| formula | system | method | remark | result |
|---|---|---|---|---|
| unsupported (001) nanosheet comprising 8 cationic layers of m-Hf0.5Zr0.5O2 (P21/c) | Hf and Zr in alternate planes, with 2 H2O taken up on each face per 27 Å² cell | r2SCAN+rVV10 | not checked against measurements; sensitive to the arrangement of H; the k-mesh can miss a band edge | ionization energy of the surface with the higher vacuum level 6.50 eV; IP (surface with the lower vacuum level) 6.20 eV; depth of the conduction band minimum below the higher of the two surface vacuum levels 2.21 eV; electron affinity Eea of the termination with the lower vacuum energy 1.90 eV; calculated band gap Eg (counting any surface states) 4.29 eV |
| unsupported (-111) nanosheet comprising 5 cationic layers of m-ZrO2 (P21/c) | with 1 × (O replaced by 2 Cl) on each face per 44 Å² cell | r2SCAN+rVV10 | not checked against measurements; the k-mesh can miss a band edge | ionization energy averaged over both surfaces 7.59 eV; mean of the top- and bottom-surface EAs 3.85 eV; calculated band gap Eg (counting any surface states) 3.73 eV |
| Pca2_1 HfO2 (101) slab in vacuum (6 cation layers) | polar axis c, with 1 × (F⁻ added on the positive face and O replaced by F on the negative face) per 36 Å² cell | HSE06 on r2SCAN+rVV10 geometries | not checked against measurements; the k-mesh can miss a band edge | ionisation energy of the positively polarised face 7.90 eV; ionization potential of the negatively polarized surface 8.28 eV; electron affinity (EA) on the face with positive polarisation charge 2.52 eV; EA (negative polar face) 2.91 eV; calculated band gap Eg (counting any surface states) 5.37 eV |
| Pca2_1 ZrO2 (100) slab in vacuum (6 cation layers) | polar axis c, 1×2 cell, bare, doped with 1 Al for Zr and 1 interstitial H per 51 Å² cell, dopants in the middle layers | one-shot HSE06 on r2SCAN+rVV10 orbitals and geometries | not checked against measurements; the doped film is only metastable; the k-mesh can miss a band edge | ionization energy of the surface with the higher vacuum level 8.35 eV; IP (surface with the lower vacuum level) 8.28 eV; depth of the conduction band minimum below the higher of the two surface vacuum levels 3.13 eV; electron affinity Eea of the termination with the lower vacuum energy 3.06 eV; calculated band gap Eg (counting any surface states) 5.22 eV |